Simulation summary

1. Zr3AlN2(10-12) surface (No. 194): r²SCAN work function 3.26 eV
2. PtCoP4(010) surface (No. 14), spin-unpolarized: r²SCAN work function 5.01 eV
3. CoNiBe2 (I4/mmm), (211) surface, no spin: r²SCAN work function 4.41 eV
4. Ti4SiN3(10-16) surface (No. 164): r²SCAN work function 3.18 eV
5. Be6Cu7(100) surface (No. 83): r²SCAN work function 4.77 eV
6. MnMgB4(221) surface (No. 65): r²SCAN work function 4.52 eV
7. TaScC2(10-14) surface (No. 166): r²SCAN work function 4.19 eV
8. Li6Pd5As (P2/m), (12-2) surface: r²SCAN work function 3.64 eV
9. Ru3YB2(21-30) surface (No. 191): r2SCAN+rVV10 work function 3.72 eV
10. Nd3MoCr2B12 (C2/m), (011) surface: r²SCAN work function 3.61 eV
11. Mo2Ti2C3(101) surface (No. 12): r²SCAN work function 4.10 eV
12. K2F(01-11) surface (No. 164): r²SCAN work function 2.13 eV
13. SnZnOs4Ta2(111) surface (No. 123): r²SCAN work function 4.22 eV
14. La5Ge3N(201) surface (No. 130): GGA-PBEsol work function 2.57 eV
15. GaCo4FeMnSi(112) surface (No. 123): r²SCAN work function 4.72 eV
16. OsRuW(100) surface (No. 40): r²SCAN work function 4.81 eV